With LAK, we obtain for Mn6ZnGeC2 (space group P4/mmm) a net magnetic moment of 1.56 μB/atom.